Computed values

HSE06 on r2SCAN geometries run on Sb2Te3, recoiling Sb atom, tetradymite structure, bonded to 6 Te, 140-atom cell at 0 K, at r2SCAN+rVV10's lattice, kicked about 3° off [10-10], 42° from pointing at a bonded neighbour, on a line that passes 2.1 Å from the Te atom 2.4 Å ahead, one trajectory after a recoil of 9.95 eV (remark: not checked against measurements) finished: energy stored in the relaxed damage = 0.98 eV